DFT results

When decohesion between adjacent (001) planes in TiO₂ (titania) in P4₂/mnm (structure type: rutile, bulk interlayer distance at the cut: 1.48 Å, termination: Ti + O on each side) is calculated with DFT-r2SCAN, the traction (at a rigid opening of 0.15 Å) is 24.4 GPa, the traction (at a rigid opening of 0.3 Å) is 36.3 GPa, the traction (at a rigid opening of 0.45 Å) is 40.2 GPa, the traction (at a rigid opening of 0.49 Å) is 40.4 GPa, the traction (at a rigid opening of 0.6 Å) is 39.4 GPa and the traction (at a rigid opening of 0.8 Å) is 34.9 GPa.

We ran DFT-r2SCAN on decohesion between adjacent (011̄2) planes in Sc (scandium) in P6₃/mmc (cleaved between atomic layers spaced 1.29 Å apart) (remark: a lower, probably false magnetic state was set aside) and found that its traction (at a rigid opening of 1.05 Å) is 11.5 GPa, its traction (at a rigid opening of 1.4 Å) is 10.8 GPa, its traction (at a rigid opening of 1.9 Å) is 8.40 GPa, its traction (at a rigid opening of 2.6 Å) is 5.16 GPa and its traction (at a rigid opening of 3.6 Å) is 2.09 GPa.

We ran DFT-r2SCAN on decohesion at a (100) layer of silver atoms substituting for copper in Cu (copper) in Fm3̄m (Ag areal density 3.92 nm⁻², i.e. 1 per 4 in-plane primitive cells, uncharged cell, interlayer spacing 1.79 Å at the cut) and found that its traction (at a rigid opening of 2.2 Å) is 4.30 GPa.

We ran DFT-r2SCAN on brittle cleavage on a (001) plane containing an interstitial carbon layer in MoSi₂ (molybdenum disilicide) in I4/mmm (C11b structure, 2.44 C per nm² or 1 per 4 primitive cells of the plane, charge-neutral cell, cleaved between atomic planes 1.33 Å apart, Si-terminated on both sides) and found that its traction (at a rigid opening of 0.25 Å) is 24.3 GPa, its traction (at a rigid opening of 0.45 Å) is 30.0 GPa, its traction (at a rigid opening of 0.53 Å) is 30.4 GPa, its traction (at a rigid opening of 0.65 Å) is 29.6 GPa, its traction (at a rigid opening of 0.9 Å) is 24.6 GPa and its traction (at a rigid opening of 1.4 Å) is 12.0 GPa.

When brittle cleavage on a (111) plane containing an interstitial carbon layer in Rh (metallic rhodium) in Fm3̄m (C areal density 4.0 nm⁻², i.e. 1 per 4 in-plane primitive cells, uncharged cell, interlayer spacing 2.19 Å at the cut) is calculated with DFT-r2SCAN (remark: r2SCAN probably overstates the clean faces' magnetism), the traction (at a rigid opening of 0.25 Å) is 28.6 GPa, the traction (at a rigid opening of 0.45 Å) is 34.6 GPa, the traction (at a rigid opening of 0.49 Å) is 34.7 GPa, the traction (at a rigid opening of 0.65 Å) is 33.0 GPa, the traction (at a rigid opening of 0.9 Å) is 26.7 GPa and the traction (at a rigid opening of 1.4 Å) is 13.3 GPa.

When decohesion between adjacent (101̄1) planes in TaN (tantalum mononitride) in P6̄m2 (WC-type, cleaved between atomic layers 1.59 Å apart to give Ta- and N-terminated surfaces) is calculated with DFT-r2SCAN (remark: r2SCAN probably overstates the clean faces' magnetism), the traction (at a rigid opening of 1.05 Å) is 36.7 GPa, the traction (at a rigid opening of 1.4 Å) is 14.3 GPa, the traction (at a rigid opening of 1.9 Å) is 5.97 GPa, the traction (at a rigid opening of 2.6 Å) is 2.68 GPa and the traction (at a rigid opening of 3.6 Å) is 1.03 GPa.

When decohesion at a (0001) layer of cadmium atoms substituting for ruthenium in Ru (ruthenium metal) in P6₃/mmc (Cd areal density 3.95 nm⁻², i.e. 1 per 4 in-plane primitive cells, uncharged cell, interlayer spacing 2.13 Å at the cut) is calculated with DFT-r2SCAN (remark: r2SCAN probably overstates the clean faces' magnetism), the traction (at a rigid opening of 0.25 Å) is 26.8 GPa, the traction (at a rigid opening of 0.45 Å) is 31.9 GPa, the traction (at a rigid opening of 0.54 Å) is 32.4 GPa, the traction (at a rigid opening of 0.65 Å) is 31.8 GPa, the traction (at a rigid opening of 0.9 Å) is 27.9 GPa and the traction (at a rigid opening of 1.4 Å) is 17.3 GPa.

We ran r²SCAN+rVV10 on decohesion between adjacent (0001) planes in Bi₂Se₃ (bismuth triselenide) in R3̄m (tetradymite structure, symmetric Se/Se termination, planes 2.80 Å apart at the cut) and found that its traction (at a rigid opening of 1.4 Å) is 1.00 GPa, its traction (at a rigid opening of 1.9 Å) is 0.72 GPa, its traction (at a rigid opening of 2.6 Å) is 0.42 GPa and its traction (at a rigid opening of 3.6 Å) is 0.20 GPa.

We ran DFT-r2SCAN on decohesion at a (111) layer of aluminum atoms substituting for iridium in Ir (iridium) in Fm3̄m (Al areal density 3.91 nm⁻², i.e. 1 per 4 in-plane primitive cells, uncharged cell, interlayer spacing 2.22 Å at the cut) and found that its traction (at a rigid opening of 0.25 Å) is 35.6 GPa, its traction (at a rigid opening of 0.45 Å) is 41.4 GPa, its traction (at a rigid opening of 0.65 Å) is 38.4 GPa, its traction (at a rigid opening of 0.9 Å) is 30.4 GPa, its traction (at a rigid opening of 1.4 Å) is 15.5 GPa and its traction (at a rigid opening of 2.2 Å) is 4.48 GPa.

When decohesion between adjacent (010) planes in TiSi₂ (titanium disilicide) in Cmcm (C49 (a < c < b), cut at a 1.57 Å interlayer spacing, terminations Si / Si) is calculated with DFT-r2SCAN, the traction (at a rigid opening of 1.05 Å) is 20.6 GPa, the traction (at a rigid opening of 1.4 Å) is 11.7 GPa, the traction (at a rigid opening of 1.9 Å) is 4.90 GPa, the traction (at a rigid opening of 2.6 Å) is 1.69 GPa and the traction (at a rigid opening of 3.6 Å) is 0.44 GPa.